Simulation summary

compound & space group & system & method & lattice constant a [angstrom] & length of lattice vector c [angstrom] & mean dopant–neighbour distance over the 11 closest atoms [angstrom] & relative variation of the volume per atom [%] \\
\hline
Mg$_6$PtIn$_2$ & P31m & zinc substituting for platinum, 1 out of 6 & r2SCAN & 8.037 & 3.407 & 2.910 & 0.348 \\